Simulation summary

- Ga2In3P2Sb3 (C2), -0.8% biaxial strain in the (010) plane: MACE-MPA-0 (machine-learned potential) mean atomic volume 29.1 Å³/atom
- WZn2MgO6 (R3): GGA-PBEsol unit-cell parameter a 5.166 Å, c-axis length 13.81 Å, crystal density 6.789 g cm⁻³, average nearest-neighbor distance 1.913 Å